BiMnO3 (Pnma) was studied in Boltzmann equation in r2SCAN+U (remark: without scattering by spins), where its ratio of the lattice thermal conductivity in r2SCAN+U at 300 K in the best direction to that in the worst equals 1.61, its lattice thermal conductivity in r2SCAN+U at 300 K in the worst direction equals 1.59 W/(m K) and its mean lattice thermal conductivity at 300 K by the Boltzmann equation in r2SCAN+U equals 2.01 W/(m K). MgCuAs (Pnma) was studied in r²SCAN, where its lattice thermal conductivity along a at 300 K by the Boltzmann equation in r2SCAN equals 1.11 W/(m K), its lattice thermal conductivity along b at 300 K by the Boltzmann equation in r2SCAN equals 1.25 W/(m K), its lattice thermal conductivity along c at 300 K by the Boltzmann equation in r2SCAN equals 1.17 W/(m K), its free path beyond which half of the heat is carried at 300 K by the Boltzmann equation in r2SCAN equals 16.2 nm, its mean lattice thermal conductivity with one isotope of each element at 300 K by the Boltzmann equation in r2SCAN equals 1.18 W/(m K) and its share of the heat-carrying phonons' scattering that is by four-phonon collisions at 300 K by the Boltzmann equation in r2SCAN equals 16.0 %. MgBe2As2 (P-3m1) was studied in Boltzmann equation in r2SCAN, where its share of the lattice thermal conductivity that is tunnelling between modes at 300 K by the Boltzmann equation in r2SCAN equals 1.45 %, its ratio of the best direction's lattice thermal conductivity to the worst's at 300 K by the Boltzmann equation in r2SCAN equals 1.63, its lattice thermal conductivity in its worst direction at 300 K by the Boltzmann equation in r2SCAN equals 8.27 W/(m K), its mean width of the phonons, as a share of their frequency, at 300 K by the Boltzmann equation in r2SCAN equals 1.23 % and its mean lattice thermal conductivity in r2SCAN at 300 K equals 11.7 W/(m K). Within HSE06, on the structure from r2SCAN+U+rVV10, Li3Mn2Cl8 (P2/c) is found to have an electronic permittivity in HSE06 of 3.32. BaCu2SnS4 (P3_121) was studied in derived from AMSET without the carriers' screening of phonons (r2SCAN's bands fitted to HSE06's, with spin-orbit coupling), and from the phonons' Boltzmann equation (r2SCAN+rVV10), where its peak figure of merit with electrons at 900 K for the lattice scaled from 300 K equals 0.446. Y4CN (C2/m) (spin-orbit: if heavy) was studied in r²SCAN, where its phonon-limited resistivity at 300 K along the best direction in r2SCAN, with any correction for spin-orbit coupling equals 31.45 μΩ cm, its ratio of the highest to the lowest resistivity by direction in r2SCAN, with any correction for spin-orbit coupling equals 4.26, its phonon-limited resistivity at 77 K by Ziman's formula in r2SCAN, with any correction for spin-orbit coupling equals 4.94 μΩ cm, its rise of the phonon-limited resistivity with temperature at 300 K equals 0.399 % per K, its Drude lifetime of the electrons at 300 K in r2SCAN, with any correction for spin-orbit coupling equals 14.9 fs and its plasma energy in r2SCAN, with any correction for spin-orbit coupling equals 2.78 eV. Within r²SCAN, CaTi2O5 (Pmmn) is found to have a lattice thermal conductivity in its best direction at 300 K by the Boltzmann equation in r2SCAN of 8.70 W/(m K). Within Boltzmann equation in r2SCAN+rVV10, Cd4GeSe6 (Cc) is found to have a share of the lattice thermal conductivity that is tunnelling between modes at 300 K by the Boltzmann equation in r2SCAN of 17.68 %, a ratio of the best direction's lattice thermal conductivity to the worst's at 300 K by the Boltzmann equation in r2SCAN of 1.17, a lattice thermal conductivity in its worst direction at 300 K by the Boltzmann equation in r2SCAN of 0.73 W/(m K), a mean width of the phonons, as a share of their frequency, at 300 K by the Boltzmann equation in r2SCAN of 3.00 % and a mean lattice thermal conductivity at 300 K by the Boltzmann equation in r2SCAN of 0.81 W/(m K). Sc3Mg2Pd3 (P63/mcm) was studied in isotropic Eliashberg theory in PBEsol, where its superconducting temperature by isotropic Eliashberg theory equals 1.3 K. MgS2O7 (P-1) was studied in HSE, where its calculated band gap equals 7.87 eV. Within r2SCAN+rVV10, K4BeP2 (R-3m) is found to have a density of 1.71 g/cm³, an energy above competing phases of -57 meV/atom and a cohesive energy of 2.62 eV/atom. MgCdSe2 (Pmn2_1) was studied in r2SCAN+rVV10, where its lattice thermal conductivity in its best direction at 300 K by the Boltzmann equation in r2SCAN equals 5.69 W/(m K). Within Meep, on r2SCAN, Sc6N5 (C2/m) is found to have a contrast of the mask's dense lines of 99.5 % and a mask's difference in best focus between two pitches of 7.2 nm. Mg2HgCdTe4 (I-42m) was studied in r2SCAN+rVV10, where its volume equals 34.2 Å³ per atom. Within r²SCAN, 1T-PdTe2 is found to have a net magnetic moment of 0.00 μB per atom. YSbSe3 (R3m) was studied in r²SCAN, where its calculated band gap equals 1.13 eV. Sr3Ta2O7 (I4/mmm) was studied in r2SCAN, from the optical spectrum, where its plasma energy of the free electrons equals 3.61 eV. La2NiOsO6 (R-3) was studied in r²SCAN, where its shear modulus equals 67 GPa and its Young's modulus equals 179 GPa. BaCaMgSb2 (Cmc21) was studied in r2SCAN+rVV10, where its volume equals 33.1 Å³ per atom. Within r²SCAN, HgBeTe2 (I-42d) is found to have a density of 6.85 g/cm³, an energy above competing phases of 19 meV/atom and a cohesive energy of 2.51 eV/atom. Li6Sr5 (Cmmm) was studied in r²SCAN, where its shear modulus equals 6 GPa and its Young's modulus equals 15 GPa. Within r²SCAN, Li11TiP5 (Cm) (remark: without LO-TO splitting) is found to have a highest zone-center phonon frequency of 515 cm⁻¹. Ba3Sc2F12 (P4/mbm) was studied in TASK, where its calculated excess of the least direct gap over the band gap in TASK equals 0.00 eV. GeSe2 (P4_2/nmc) was studied in r2SCAN+rVV10, where its volume equals 25.6 Å³ per atom. ZnAlSbTe (R3m) was studied in Boltzmann equation in r2SCAN, where its share of the lattice thermal conductivity that is tunnelling between modes in r2SCAN at 300 K equals 0.26 %, its ratio of the best direction's lattice thermal conductivity to the worst's at 300 K by the Boltzmann equation in r2SCAN equals 1.11, its lattice thermal conductivity in its worst direction at 300 K by the Boltzmann equation in r2SCAN equals 14.43 W/(m K), its mean width of the phonons, as a share of their frequency, in r2SCAN at 300 K equals 0.7 % and its mean lattice thermal conductivity at 300 K by the Boltzmann equation in r2SCAN equals 15.51 W/(m K). Cu2MgSiTe4 (I-42m) was studied in r²SCAN, where its net magnetic moment equals 0.00 μB per atom. Au3Cd (Pm-3m) was studied in r2SCAN, from the Fermi surface, where its mean plasma frequency equals 8.56 eV. Within r²SCAN, Li2SrSiO4 (P3_121) is found to have a bulk modulus of 96 GPa. Within Boltzmann equation in the hybrid HSE06, with Ag's mass set to 63.5, AgCo4GaSe8 (F-43m) (temperature: 300, mass of: Ag, mass: 63.5) is found to have a share of the lattice thermal conductivity that is tunnelling between modes at 300 K by the Boltzmann equation in HSE06, with one element's mass changed of 2.30 %, a share of the heat-carrying phonons' scattering that is by four-phonon collisions at 300 K by the Boltzmann equation in HSE06, with one element's mass changed of 3.7 %, a free path beyond which half of the heat is carried at 300 K by the Boltzmann equation in HSE06, with one element's mass changed of 149.9 nm, a lattice thermal conductivity along a at 300 K by the Boltzmann equation in HSE06, with one element's mass changed of 10.50 W/(m K), a lattice thermal conductivity along b at 300 K by the Boltzmann equation in HSE06, with one element's mass changed of 10.50 W/(m K) and a lattice thermal conductivity along c at 300 K by the Boltzmann equation in HSE06, with one element's mass changed of 10.50 W/(m K). CaRh2O4 (Pnma) was studied in r2SCAN+rVV10, where its formation energy equals -1.73 eV per atom. Within r²SCAN, Ba2RuO5 (I4mm) is found to have a bulk modulus of 55 GPa. Within r²SCAN, Ti2TlC MAX phase is found to have a net magnetic moment of 0.00 μB per atom.